First-principles data

Calculations on CB electrons in Ag2CdSiSe2S2 (C2, monoclinic) with HSE06 with spin–orbit coupling yield a thermopower at 300 K for a doping level of 1e+18 cm⁻³ of -280 μV/K, a thermopower at 300 K for a doping level of 1e+19 cm⁻³ of -112 μV/K and a thermopower at 300 K for a doping level of 1e+20 cm⁻³ of -30 μV/K.
Calculations on CB electrons in Ba2SrTi3O9 (Cmm2, orthorhombic) with HSE06 with spin–orbit coupling yield a thermopower at 300 K for a doping level of 1e+18 cm⁻³ of -512 μV/K, a thermopower at 300 K for a doping level of 1e+19 cm⁻³ of -317 μV/K, a thermopower at 300 K for a doping level of 1e+20 cm⁻³ of -142 μV/K and a thermopower at 300 K for a doping level of 1e+21 cm⁻³ of -33 μV/K.
With r2SCAN with spin–orbit coupling, we obtain for CB electrons in Sr2Si5N8 (Pmn21, orthorhombic) a thermopower at 300 K for a doping level of 1e+18 cm⁻³ of -612 μV/K, a thermopower at 300 K for a doping level of 1e+19 cm⁻³ of -415 μV/K, a thermopower at 300 K for a doping level of 1e+20 cm⁻³ of -227 μV/K and a thermopower at 300 K for a doping level of 1e+21 cm⁻³ of -75 μV/K.
With r2SCAN with spin–orbit coupling, we obtain for CB electrons in CuTe2Br (P21/c, monoclinic) (remark: The undoped crystal's own electrons and holes change the coefficient by 10 μV/K or more up to 10¹⁸ per cm³ at 600 K and up to 10¹⁹ at 900 K, and the second set's often at heavier doping and lower temperature too. Those values hang on the gap, and on giving electrons and holes the same relaxation time. r2SCAN usually makes a gap too narrow. HSE06 gives these bands a gap of 1.25 eV) a thermopower at 300 K for a doping level of 1e+18 cm⁻³ of -465 μV/K, a thermopower at 300 K for a doping level of 1e+19 cm⁻³ of -274 μV/K, a thermopower at 300 K for a doping level of 1e+20 cm⁻³ of -129 μV/K and a thermopower at 300 K for a doping level of 1e+21 cm⁻³ of -49 μV/K.
Calculations on holes in tetragonal SiS2 (I-42d) with r2SCAN with spin–orbit coupling yield a thermopower at 300 K for a doping level of 1e+18 cm⁻³ of 638 μV/K, a thermopower at 300 K for a doping level of 1e+19 cm⁻³ of 441 μV/K, a thermopower at 300 K for a doping level of 1e+20 cm⁻³ of 251 μV/K and a thermopower at 300 K for a doping level of 1e+21 cm⁻³ of 101 μV/K.
Calculations on CB electrons in Ba2ScTaS6 (P21/c, monoclinic) with HSE06 with spin–orbit coupling yield a thermopower at 300 K for a doping level of 1e+18 cm⁻³ of -541 μV/K, a thermopower at 300 K for a doping level of 1e+19 cm⁻³ of -354 μV/K, a thermopower at 300 K for a doping level of 1e+20 cm⁻³ of -189 μV/K and a thermopower at 300 K for a doping level of 1e+21 cm⁻³ of -43 μV/K.
Calculations on CB electrons in Mg(BF4)2 (C2/m, monoclinic) with r2SCAN with spin–orbit coupling yield a thermopower at 300 K for a doping level of 1e+18 cm⁻³ of -434 μV/K, a thermopower at 300 K for a doping level of 1e+19 cm⁻³ of -241 μV/K and a thermopower at 300 K for a doping level of 1e+20 cm⁻³ of -84 μV/K.
With HSE06 with spin–orbit coupling, we obtain for holes in the valence band of Tl3BiCl6 (P42/m, tetragonal) a thermopower at 300 K for a doping level of 1e+18 cm⁻³ of 531 μV/K, a thermopower at 300 K for a doping level of 1e+19 cm⁻³ of 335 μV/K, a thermopower at 300 K for a doping level of 1e+20 cm⁻³ of 156 μV/K and a thermopower at 300 K for a doping level of 1e+21 cm⁻³ of 52 μV/K.